First-principles data

According to DFT-r2SCAN, Ho3MnNi4Sb4 in P-43m (remark: 4f moments left out) has a largest atom-resolved magnetic moment of 4.14 μ_B, a saturation magnetization of 0.20 T, a magnitude of the spin polarization at the Fermi level of 61 % and a lowest energy among non-FM spin configurations, referenced to FM of 35 meV per magnetic atom. At the r2SCAN+U level, rhombohedral FeMoO3 in No. 155 shows a largest atom-resolved magnetic moment of 3.91 μ_B, a saturation magnetization of 0.00 T and a lowest energy among non-FM spin configurations, referenced to FM of -275 meV per magnetic atom. According to r2SCAN+U, Cr3(P2O7)2 in P-1 (remark: the magnetic order is undecided) has a largest atom-resolved magnetic moment of 3.05 μ_B, a saturation magnetization of 0.10 T and a lowest energy among non-FM spin configurations, referenced to FM of -2 meV per magnetic atom. At the DFT-r2SCAN level, triclinic AlCr2Ga2La3O12 in No. 1 shows a largest atom-resolved magnetic moment of 2.35 μ_B, a saturation magnetization of 0.00 T and a lowest energy among non-FM spin configurations, referenced to FM of -1 meV per magnetic atom. At the DFT-r2SCAN level, triclinic O6RuTiY in No. 1 shows a largest atom-resolved magnetic moment of 1.40 μ_B, a saturation magnetization of 0.00 T and a lowest energy among non-FM spin configurations, referenced to FM of -41 meV per magnetic atom. At the r2SCAN+U level, triclinic O13Ti5V2 in No. 2 (remark: the magnetic order is undecided) shows a largest atom-resolved magnetic moment of 1.45 μ_B, a saturation magnetization of 0.22 T and a lowest energy among non-FM spin configurations, referenced to FM of 0.0 meV per magnetic atom. At the r2SCAN+U level, tetragonal Cu2O4Pu in No. 88 shows a largest atom-resolved magnetic moment of 3.57 μ_B, a saturation magnetization of 0.00 T and a lowest energy among non-FM spin configurations, referenced to FM of -11 meV per magnetic atom. At the r2SCANh level, rhombohedral O12VW6 in No. 146 (remark: the magnetic order is undecided) shows a largest atom-resolved magnetic moment of 1.96 μ_B, a saturation magnetization of 0.14 T and a lowest energy among non-FM spin configurations, referenced to FM of 0.0 meV per magnetic atom.